First-principles data

With EAM (force field), we obtain for tetragonal MgAuPd2 [P4_2/mmc] (+1% uniaxial strain along [110]) an average volume per atom of 17.0 Å3/atom.